DFT results

- 4H-silicon carbide, O_C-P_Si pair, 4H polytype, charge +1, on the Si site with 4 C at 1.88 to 1.89 Å and the C site with 4 Si at 1.88 to 1.90 Å, atom: C with 1 P at 1.85 Å and 3 Si at 1.87 to 1.91 Å, 1.9 Å from the defect: r2SCAN ΔSCF (remark: such values missed their lab check) C 1s core-level shift relative to the same site in the perfect crystal 0.75 eV, C 1s XPS chemical shift vs. the mean of all carbon sites in the defect-free crystal 0.72 eV, initial-state component of the carbon 1s XPS chemical shift, referenced to the same crystallographic site in the defect-free host 0.86 eV, final-state term of the C 1s CLS (referenced to the equivalent site in the defect-free bulk) -0.11 eV
- a-Si3N4 with 4.3 NH2/nm² and 4.3 NH/nm², MoF6 adsorbed on a full inhibitor layer of acetic acid (bound by AcOH + NH2* → C2H3O2* + NH3; 4.3 per nm²), less one molecule per cell,, cell footprint 1.16 nm²: HSE06-D3(BJ)//r2SCAN+rVV10 (remark: not checked against measurements; one patch of a glass that a learned potential made; the slab has a lower form) non-dissociative adsorption energy (negative if bound) -0.69 eV
- amorphous MoO3 with 4.1 × 10¹⁴ OH/cm² (model of Mo native oxide), reaction C3H9OSi* + H2O → C3H10OSi + OH* at a full inhibitor layer of (dimethylamino)trimethylsilane (bound by SiMe3(NMe2) + H* → SiC3H9* + C2H7N; 2.7 per nm²), in-plane cell area 1.46 nm², pressure of the gas 10 Pa: transition-state theory on ωB97M-V//r2SCAN+rVV10 (remark: r2SCAN+rVV10 missed its lab check on layers' densities and losses; a higher saddle may lie on the way; one patch of a glass that a learned potential made) E_a(from adsorbed state, 250 °C) in the Arrhenius rate law 0.53 eV, log10 of the forward rate constant from the adsorbed state (s⁻¹) at 250 °C 6.8, log k_b (base 10, backward reaction, s⁻¹) at 250 °C 10.5, log10 of the reaction probability per impingement at T = 250 °C -6.1
- a-InZnO_x (In:Zn = 2:1): DFT (r2SCAN) (remark: a learned potential made the glass) fraction of 3-fold coordinated Zn atoms 1 %, fraction of 4-fold coordinated Zn atoms 75 %, fraction of 5-fold coordinated Zn atoms 24 %
- clean NiSi(010) (Pnma setting, b the shortest axis), I atom (bonded to Si, and to Si of the surface) of intact adsorbed SiH2I2, at a coverage of 0.89/nm²: PBEsol ΔSCF on r2SCAN+rVV10 geometries (remark: not checked against measurements; the thin slab distorts; the surface is metastable, as it has a lower form; partly dissociated, with a bond stretched by over 18%; at best metastable, as a reacted form is lower) I 3d5/2 core-electron binding energy shift (ΔCEBE) relative to I bound to Si in an isolated SiH2I2 molecule once the adsorbate-free substrate's work function is added -2.04 eV
- osmium (Os) (space group P63/mmc), Co diffusion via vacancies, Os-site substitutional–vacancy pair, vacancy also on the Os site: RPBE on r2SCAN geometries (remark: the same calculation in r2SCAN missed its lab check on differences between solutes) intrinsic diffusion activation energy (equilibrium vacancies) 5.61 eV, extrinsic diffusion activation energy (fixed vacancy concentration) 2.54 eV
- fcc Ir(111) / 1 atomic plane of bcc Mo(110) / fcc Ir(111) junction, bottom/middle/top, surface cell ratio 15:14:15, ε_max = 1.4%, in-plane rotation of close-packed rows between adjacent crystals 11° (lower interface), 11° (upper interface), twin-related leads: DFT (r2SCAN) (remark: an idealized interface; a layer is distorted or partly rebuilt) interlayer separation d (Mo/upper Ir) 2.18 angstrom, minimum Mo–Ir distance between the Mo and the top Ir 2.67 angstrom
- gaseous SiF(OMe)2, name: fluorodimethoxosilicon: binary-encounter-Bethe (BEB) theory on Hartree-Fock orbitals with an ωB97M-V threshold (remark: not checked against measurements) Maxwellian-averaged ionization rate coefficient at an electron temperature of 2 eV 2.3e-16 m³/s, Maxwellian-averaged ionization rate coefficient at an electron temperature of 3 eV 1.6e-15 m³/s, Maxwellian-averaged ionization rate coefficient at an electron temperature of 5 eV 1.1e-14 m³/s, Maxwellian-averaged ionization rate coefficient at an electron temperature of 10 eV 6.4e-14 m³/s
- C2H4/Ru(0001), clean surface, molecularly adsorbed at 0.99 per nm²: vdW-DF2 closest bonding distance of adsorbate C to surface Ru 2.34 angstrom
- clean silicon (001) surface with a 2×1 reconstruction, reaction PH2C(CH3)3(g) → PHC(CH3)3* + H* (dissociative adsorption) at the two atoms of one dimer (bare Si and bare Si), cell cross-section 2.36 nm² parallel to the surface: r2SCAN+rVV10 change in activation energy on including ZPE, with the adsorbed state as the initial state -0.11 eV, zero-point energy correction to the transition-state energy relative to the separated reactants -0.06 eV, ΔE_ZPE of adsorption, prior to reaction 0.05 eV, ΔZPE of reaction (separated reactants → product) 0.01 eV
- copper (Cu) (space group Fm-3m), C-H interstitial pair, supercell of 108 sites, pair distance 3.63 Å, 1 shared host neighbour, C with 6 and H with 6 neighbouring Cu: RPBE on rescaled r2SCAN geometries (remark: not checked against measurements) binding energy of the complex (positive if association is favoured) 0.009 eV
- am-InGaZnO4, In atom (with a share of the trapped electrons; neighbours O at 2.18, 2.18, 2.27 and 2.27 Å; H at 2.28 Å; nearest metal Zn at 2.86 Å; 1.87 Å from the defect) at an O vacancy holding one H (charge -1; as H on metal; the missing O was bonded to 1 In, 1 Ga and 1 Zn; nearest metals In at 1.9 Å, Ga at 2.1 Å, Zn at 2.1 Å, Ga at 2.8 Å and Ga at 3.2 Å): DFT (r2SCAN) (remark: such values missed their lab check, which had only other elements; a learned potential made the glass; it may ionize in a larger cell; metals trap two of the electrons, and in HSE06 such forms are almost never as stable as charge +1) ¹¹⁵In C_Q 224 MHz, η_Q 0.22
- gallium phosphide (GaP) (space group F-43m), intrinsic stacking fault (ISF) on (111), p = 10×10²⁰ cm⁻³: LDA on r2SCAN geometries (remark: not checked against measurements) planar fault energy 38.2 mJ/m²
- slab model of the monoclinic ZrO2 (001) surface (P21/c, free-standing, 8 cation layers), H2O coverage of 2 per 27 Å² on each side: r2SCAN+rVV10 (remark: not checked against measurements) avg. M–H2O bond length (surface H2O, bound to 1 cation) 2.38 angstrom, average Bader charge of surface H2O bonded to 1 cation 0.01 e
- Al/Ir-terminated IrAl(110) with O in a subsurface interstitial position, oxygen overlayer of 5.9 atoms/nm² (3 per cell), most loosely bound atom at its most stable interstitial site 2.15–4.3 Å deep, others left adsorbed: RPBE on rescaled rev-vdW-DF2 geometries (remark: the same calculation in rev-vdW-DF2 missed its lab check on pure metals; a whole plane shifted sideways, so it may depend on the slab's size) ΔE relative to on-surface O 3.77 eV
- the 180° domain wall on (10-10) in wurtzite AlP, the zigzag inversion boundary IDB*, at +3% biaxial strain across the polar axis: DFT (r2SCAN) (remark: not checked against measurements) γ_DW 161 mJ/m², activation energy per unit area for moving the entire domain wall one step 390.4 mJ/m², change in polarization across the domain wall 172.9 μC cm⁻²